According to HSE06, the arsenic vacancy with 2 added fluorine atoms near the interface of Al₂O₃ on As-terminated GaAs(001) (d = 0.7 Å into GaAs, interface 1: upper As-term. GaAs(001)/Al₂O₃) (remark: one site in one model; shallow levels aren't counted; includes a wider rearrangement of the stack; the defect moves or rebonds away from this site) has an energetically favoured charge state with EF at the top of the GaAs valence band of 1 e and a lowest-energy charge state with the Fermi level at the GaAs CBM of -1 e.